Simulation summary

At the MACE-MPA-0 (machine-learned potential) level, URhSb (F-43m) shows a bulk modulus of 130 GPa.

According to r²SCAN, NbCo6Ti5 (Cmmm) (remark: doubtful) has a bulk modulus of 167 GPa.